Simulation summary

PBEsol run on Sc4GeSe2S (P2/m) finished: formation energy per atom = -1.61 eV/atom
PBEsol run on NbV2Pd3 (P4/mmm) finished: formation energy per atom = -0.25 eV/atom
HSE06 run on Pb2Si3 (C2/m) (remark: doubtful: it includes the strain energy of another functional's geometry) finished: formation energy per atom = 0.33 eV/atom
r2SCAN run on ZnAl2B6 (P6/mmm) finished: formation energy per atom = 0.05 eV/atom
optB88-vdW run on AgIrS2 (R-3m) finished: formation energy per atom = -0.46 eV/atom
LDA run on copper aluminum sulfide (P3m1) finished: formation energy per atom = -0.85 eV/atom
PET-MAD-S 1.6 (machine-learned potential) run on Na4Br3Cl (Pm-3m) finished: formation energy per atom = -1.95 eV/atom
LDA run on BaCa3S4 (P4/mmm) finished: formation energy per atom = -2.24 eV/atom
MACE-MPA-0 (machine-learned potential) run on Li4SrAs2 (R-3m) finished: formation energy per atom = -0.85 eV/atom
PBEsol run on Y4Te3Se5 (Fmm2) finished: formation energy per atom = -1.45 eV/atom
SCAN run on SiSn (P-4m2) (remark: doubtful: it includes the strain energy of another functional's geometry) finished: formation energy per atom = 0.18 eV/atom
r2SCAN run on Hg6S3SeTe2 (P3m1) finished: formation energy per atom = -0.19 eV/atom